Calculated properties

When Cu4Al7GeO16 (P2/m) is calculated with r²SCAN+U, the bulk modulus is 201 GPa.